{"formula": "reaction Pt(CH3)2(cod)* → Pt(cyclo[CH2CH2CHCHCH2CHCHCH])(CH3)2* + H* on Pt(111)", "case": "cod: 1,5-cyclooctadiene", "xc": "harmonic transition-state theory on RPBE//rev-vdW-DF2", "remark": "an adsorbate's ring lies on the surface, and has nearly left its metal; it probably has a faster way to split", "log10 of the backward rate constant in s⁻¹ (300 °C, per site at unit coverages)": 6.8}
{"formula": "reaction Si(CH3)3(N(C(CH3)(NCH3))(CH3))* → Me-amd* + Si(CH3)3* on Co(0001)", "case": "Me-amd: N,N'-dimethylacetamidinate", "xc": "harmonic transition-state theory on RPBE//rev-vdW-DF2", "log10 of the backward rate constant in s⁻¹ (300 °C, per site at unit coverages)": -8.5, "log10 of the reaction probability per collision from the gas (300 °C)": -29.0}
{"formula": "the reaction Hf(cyclo[C(CH2)CHCHCHCH])(MeCp)* → Hf(MeCp)* + cyclo[C(CH2)CHCHCHCH]* on Si-terminated HfSi(210) (axes b < c < a)", "xc": "harmonic transition-state theory on rev-vdW-DF2", "remark": "this method missed its lab check on barriers", "log10 of the backward rate constant in s⁻¹ (300 °C, per site at unit coverages)": 8.7}
{"formula": "reaction Co(CH3CH(CH2)CH3)(tmeda)Cl* + H* → Co(tmeda)Cl* + CH3CH(CH3)CH3* on Al/Co-terminated CoAl(110)", "case": "tmeda: tetramethylethylenediamine", "xc": "harmonic transition-state theory on RPBE//rev-vdW-DF2", "remark": "may include the slab's own magnetism; the program warned about an electronic state; the barrier may be far too high, as the path may not begin at the reactant's lowest pose; the path may not begin at the reactant's pose", "log10 of the backward rate constant in s⁻¹ (300 °C, per site at unit coverages)": -0.2}